First-principles data

Hf2InP [P63/mmc] by r²SCAN -> density of states within about 0.2 eV of the Fermi energy 0.281 states/eV per atom
Ru4PtGa5 [P4/mmm] by HSE -> density of states within about 0.2 eV of the Fermi energy 0.423 states/eV per atom
Cd4HgSeTe4 [I4mm] by GGA-PBEsol -> density of states within about 0.2 eV of the Fermi energy 0.419 states/eV per atom
CrB-type niobium monoboride [Cmcm], (001) biaxial strain, ε = +2.25% by WC -> density of states within about 0.2 eV of the Fermi energy 0.265 states/eV per atom, mean Fermi velocity ⟨vF⟩ 5.603 10⁵ m/s, E_strained − E_unstrained 20.46 meV per atom, average of the two in-plane principal stresses (tension taken as positive) 12.09 GPa
ZrNi7 [P-6m2] by HSE (remark: doubtful: the cell isn't fully relaxed) -> density of states within about 0.2 eV of the Fermi energy 0.384 states/eV per atom, near-EF spin polarization -36.00 %, maximum local spin moment 1.139 μ_B
La2Pt2SiGe3 [Amm2], uniaxial strain ∥ [001]: +3%, transverse dimensions constant by OFR2 -> density of states within about 0.2 eV of the Fermi energy 0.372 states/eV per atom
Ag4TeS5 [I4/m], P = 7.5 GPa by TASK -> density of states within about 0.2 eV of the Fermi energy 0.418 states/eV per atom
In5SiS4 [I4/m], with the lattice vectors of Sc5SiS4 by BLYP -> density of states within about 0.2 eV of the Fermi energy 0.223 states/eV per atom
IrZn2Ge [P63/mmc] by r²SCAN -> density of states within about 0.2 eV of the Fermi energy 0.180 states/eV per atom
NiLi2CuO4 [P2/m] by vdW-DF -> density of states within about 0.2 eV of the Fermi energy 0.449 states/eV per atom, near-EF spin polarization 2.52 %, maximum local spin moment 0.780 μ_B
VW [R-3m] by MS-B86bl -> density of states within about 0.2 eV of the Fermi energy 1.009 states/eV per atom, mean Fermi velocity ⟨vF⟩ 4.985 10⁵ m/s, E − E(Cmmm) 370.2 meV per atom
Ti3Mo2C2N3 [R3m], P = 5 GPa by r²SCAN -> density of states within about 0.2 eV of the Fermi energy 0.473 states/eV per atom